At the DFT-PBEsol level, InGaBi2 (space group No. 25) (keeping the InGaSb2 lattice) shows a density of states within about 0.2 eV of the Fermi level of 0.405 states/eV per atom and a mean Fermi velocity of 10.04 10⁵ m/s.